{"compound": "amorphous InGaO_x (In/Ga = 1/5)", "system": "O atom (neighbours Ga at 1.83 Å (which has 4 O), Ga at 1.85 Å (4 O), Ga at 1.98 Å (5 O)), defect-free, quenched sample 1, 1 eV broadening, energy scale calibrated to ZnO's measured peak", "method": "r2SCAN with half a core hole", "remark": "not checked against measurements; a learned potential made the glass", "O K-edge XANES peak cross-section (only peak) [Mb]": 1.28}
{"compound": "amorphous In-Ga-Zn oxide (In:Ga:Zn = 2:3:1)", "system": "O atom (neighbours Ga at 1.82 Å (which has 4 O), Ga at 1.86 Å (4 O), Zn at 1.91 Å (3 O); 3.62 Å from the defect) at an O vacancy (charge 0; the missing O was bonded to 2 Ga and 1 Zn; nearest metals Ga at 0.9 Å, Ga at 2.0 Å, Zn at 2.2 Å, Zn at 2.9 Å and Ga at 3.2 Å), 1 eV broadening, energy scale calibrated to ZnO's measured peak", "method": "r2SCAN with half a core hole", "remark": "not checked against measurements; a learned potential made the glass; includes a lasting rearrangement of the glass", "O K-edge XANES peak cross-section (only peak) [Mb]": 1.33}
{"compound": "amorphous In-Ga-Zn-O (In:Ga:Zn = 3:2:1)", "system": "O atom (neighbours Ga at 1.88 Å (which has 4 O), Ga at 1.93 Å (4 O), In at 2.13 Å (6 O); 1.45 Å from the defect) at an O vacancy (charge +2; the missing O was bonded to 1 In and 2 Ga; nearest metals Ga at 1.7 Å, In at 2.3 Å, Ga at 2.9 Å, Ga at 3.0 Å and In at 3.5 Å), 1 eV broadening, energy scale calibrated to ZnO's measured peak", "method": "r2SCAN with half a core hole", "remark": "not checked against measurements; a learned potential made the glass", "O K-edge absorption cross section at the 1st of 2 peaks [Mb]": 1.21, "X-ray absorption cross-section σ at the 2nd of 2 O K-edge peaks [Mb]": 1.04}
{"compound": "amorphous In-Ga-Zn oxide (In:Ga:Zn = 1:3:2)", "system": "O atom (neighbours Ga at 1.87 Å (which has 4 O), Zn at 1.95 Å (5 O), Zn at 2.12 Å (4 O), Zn at 2.15 Å (4 O)), defect-free, quenched sample 6, 1 eV broadening, energy scale calibrated to ZnO's measured peak", "method": "LAK with a full core hole on r2SCAN geometries", "remark": "not checked against measurements; a learned potential made the glass", "O K-edge absorption cross section at the 1st of 2 peaks [Mb]": 1.45, "X-ray absorption cross-section σ at the 2nd of 2 O K-edge peaks [Mb]": 0.49}
{"compound": "amorphous In-Ga-Zn-O (In:Ga:Zn = 1:4:1)", "system": "O atom (neighbours Ga at 1.87 Å (which has 4 O), Ga at 1.94 Å (6 O), Zn at 1.95 Å (4 O), Zn at 2.39 Å (5 O)), defect-free, quenched sample 8, 1 eV broadening, energy scale calibrated to ZnO's measured peak", "method": "LAK with a full core hole on r2SCAN geometries", "remark": "not checked against measurements; a learned potential made the glass", "O K-edge absorption cross section at the 1st of 3 peaks [Mb]": 0.90, "X-ray absorption cross-section σ at the 2nd of 3 O K-edge peaks [Mb]": 1.12, "oxygen K-edge X-ray absorption cross section at peak 3 of 3 [Mb]": 0.98}